## monoclinic HfO2, N_{O}-C_{O}, charge state +3, 3-fold coordinated O site, C1 symmetry
RPBE at r2SCAN's lattice results
d(C–N) at the defect: 1.191 angstrom